Calculated properties

r²SCAN gives AlRbAs2O7 [P-1, no. 2] a static relative permittivity of 8.0.